Simulation summary

r²SCAN+U shifted to the HSE06 gap predicts that Cr2Ga4O9 (P-3c1) has an onset of direct absorption at 1 per μm of 5.05 eV, a theoretical onset above band gap of 0.14 eV, an onset of direct absorption at 10 per μm of 5.24 eV, a direct absorption at 589 nm of 0.00 per μm and an efficiency of an ideal solar cell 0.5 μm thick by direct absorption of 0.0 %.
r²SCAN+U gives MoErSr2O6 (P21/c) a quadrupole coupling size (Mo) of 5.13 MHz and a highest NQR line (Mo) of 1.52 MHz.
HSE06 gives CuLa2KSe4 (Cmcm) a theoretical band gap of 1.79 eV.
r²SCAN gives In3TiZr4 (I4/mmm) a field gradient Vzz (Zr) of -2.78 ×10²¹ V/m², a field gradient's asymmetry (Zr) of 0.56, a quadrupole coupling size (Zr) of 11.8 MHz, a highest NQR line (Zr) of 3.36 MHz, a field gradient Vzz (Ti) of -5.51 ×10²¹ V/m² and a field gradient's asymmetry (Ti) of 0.13.
r²SCAN+U+rVV10 gives MoNaFr2Cl6 (Fm-3m) an electron density of states mass of 1.1 m_e, an effective density of conduction states at 300 K of 3.1e+19 per cm³, a distance to the next conduction band of its spin of 0.23 eV, a hole mass of 3.3 m_e, a hole density of states mass of 4.1 m_e and an effective density of valence states at 300 K of 2.1e+20 per cm³.
r²SCAN gives Ga3Cu4Ca2 (Cmce) an interband ε2 (0.5 eV) of 98, an interband ε2 (0.75 eV) of 67, an interband ε2 (1 eV) of 53, an interband ε2 (1.25 eV) of 38, an interband ε2 (1.5 eV) of 25 and an interband ε2 (2 eV) of 12.
r²SCAN gives MgInRhO4 (P4122) a bulk over shear modulus of 3.37, a longitudinal sound speed of 6.30 km/s, a transverse sound speed of 2.90 km/s, a mean sound speed of 3.27 km/s, a Debye temperature of 430 K and a minimum lattice thermal conductivity of 1.3 W/(m K).
r²SCAN gives RhBa2O4 (I4/mmm) a net magnetic moment of 0.16 μB/atom.
r²SCAN gives NaSc3H14P8O24 (P-1) a field gradient Vzz (Na) of -0.53 ×10²¹ V/m², a field gradient's asymmetry (Na) of 0.22, a quadrupole coupling size (Na) of 1.33 MHz and a highest NQR line (Na) of 0.673 MHz.
r²SCAN predicts that Sn2Gd (Cmcm) has a shear modulus of 40.3 GPa, a Young's modulus of 99.0 GPa, a Poisson ratio of 0.23, a density of 8.15 g/cm³, a hydrostatic bulk modulus of 59.0 GPa and a universal anisotropy index of 0.66.
r²SCAN gives Pu2BiRb3O9 (P3m1) a magnetisation of 0.095 T.
r²SCAN gives Pt5MnTa4 (P4/mmm) a mean Bader basin volume (Ta) of 13.4 Å³, a mean Bader basin volume (Mn) of 10.6 Å³ and a mean Bader basin volume (Pt) of 18.9 Å³.